Within r2SCAN+rVV10//rev-vdW-DF2, CCO adsorbed on the Rh(211) surface precovered with 5.6 × 10^14 O atoms/cm² (surface cell area 1.07 nm²) (remark: the same calculation in rev-vdW-DF2 missed its lab check on clean surfaces; the search may have missed a lower arrangement of the layer; the slab's lower magnetic state isn't used) is found to have a formation energy relative to CH4(g), H2O(g) and H2(g) of 3.17 eV and an adsorption energy relative to that on the clean surface (positive = destabilized) of 0.46 eV.
CHCHCO adsorbed on the Co(0001) surface was studied in rev-vdW-DF2 (remark: this method missed its lab check), where its formation energy relative to CH4(g), H2O(g) and H2(g) equals 3.52 eV.
SiCl2F adsorbed on the Si-terminated C54 TiSi2(111) surface was studied in rev-vdW-DF2 (remark: this method missed its lab check), where its E_form using HF, SiH4, HCl and H2 gases as references equals -3.61 eV.
Cu self-adatom on fcc Cu(210) (supercell enlarged to 180 sites, unreconstructed) was studied in RPBE (remark: not checked against measurements; this ideal face wouldn't be stable in equilibrium), where its formation energy relative to the bulk equals -0.02 eV.
Ni(CH3N(CH3)CH2CHN(CH3)CH3)Cl2 adsorbed on Ni-terminated δ-Ni2Si(100) (axes b < a < c) was studied in r2SCAN+rVV10//rev-vdW-DF2 (remark: the same calculation in rev-vdW-DF2 missed its lab check; some starts fell apart, so it may be short-lived), where its formation energy (reference states: Ni(s), CH4(g), NH3(g), HCl(g), H2(g)) equals 2.20 eV.
Within HSE06, near-interfacial V_O in an amorphous HfO2/In2O3 bilayer, both layers amorphous (distance to interface 1 = 0.0 Å, in a-HfO2, neighbors 3 × Hf, 1 × In, EF − E_VBM(a-In2O3) = 0, μ from the O2 molecule) (remark: one site in one model; a lower structure may be missing; not checked against measurements) is found to have a ΔEf, charge state +2 of -1.20 eV.
Within RPBE//rev-vdW-DF2, SiHI2 adsorbed on Si-terminated ZrSi2(021) (axes c < a < b) (remark: the same calculation in rev-vdW-DF2 missed its lab check) is found to have a formation energy relative to HI(g), SiH4(g) and H2(g) of -1.69 eV.
interstitial O in amorphous In-Ga-Zn-O with an In:Ga:Zn atomic ratio of 10:1:1 (site that forms a peroxide in charge state 0, with O–In bond lengths of 2.18 and 2.26 Å for one O and 2.16 and 2.22 Å for the other, EF at the CBM, referenced to ½O2) was studied in HSE06 (remark: a learned potential made the glass; not checked against measurements, and a related check on crystals missed; a single hole may be bound too weakly; one site in one model), where its ΔEf (charge -1) equals 0.93 eV.
interstitial H near the interface of monoclinic HfO2(001) on amorphous SiO2 (3.4 Å into the amorphous SiO2 from interface 2, bonded to 1 O at charge +1, bonded to 1 Si at charge -1, Fermi level at the VBM of monoclinic HfO2, against H2 molecules) was studied in HSE06 (remark: one site in one model; not checked against measurements), where its ΔEf, charge state 0 equals 2.46 eV and its ΔEf, charge state -1 equals 5.06 eV.
Within RPBE//rev-vdW-DF2, CHCHCHCHCH adsorbed on Ni/Si-terminated NiSi(111) (remark: the same calculation in rev-vdW-DF2 missed its lab check) is found to have a reaction energy of formation from gaseous CH4 and gaseous H2 of 6.41 eV.
Within HSE06 (relaxed in HSE06), substitutional F on the O site in amorphous Ga-Zn-O (Ga:Zn = 2:1) (O site with bond lengths of 1.85, 1.92 Å (O–Ga) and 2.20, 2.24 Å (O–Zn) before defect formation, εF at the CBM, μ = ½E(F2) and ½E(O2)) (remark: a learned potential made the glass; not checked against measurements; one site in one model; may include the glass's own relaxation) is found to have a ΔEf (charge +1) of -0.11 eV.
Within RPBE//rev-vdW-DF2, CCH2CH2CCCH2CHC adsorbed on the Ru(0001) surface (remark: the same calculation in rev-vdW-DF2 missed its lab check) is found to have a reaction energy of formation from gaseous CH4 and gaseous H2 of 9.03 eV.
Within RPBE//rev-vdW-DF2, CHCCH adspecies on the Si-terminated (011) surface of PtSi (cell axes b < a < c) (remark: the same calculation in rev-vdW-DF2 missed its lab check) is found to have a reaction energy of formation from gaseous CH4 and gaseous H2 of 4.53 eV.
CH3CHCH adsorbed on the Mo(111) surface was studied in optB88-vdW//rev-vdW-DF2 (remark: the same calculation in rev-vdW-DF2 missed its lab check), where its reaction energy of formation from gaseous CH4 and gaseous H2 equals 1.77 eV.
Within RPBE//rev-vdW-DF2, the SiI2N(C(CH3)(NCH3))(CH3) fragment on Co–Si-terminated CoSi (100) (remark: the same calculation in rev-vdW-DF2 missed its lab check) is found to have a formation energy relative to CH4(g), NH3(g), SiH4(g), HI(g) and H2(g) of 3.10 eV.
Within rev-vdW-DF2, CH3C(CH2)C(CH3)CH3 adsorbate on Ru/Si-terminated RuSi(110) in the CsCl structure (remark: this method missed its lab check) is found to have a reaction energy of formation from gaseous CH4 and gaseous H2 of 4.11 eV.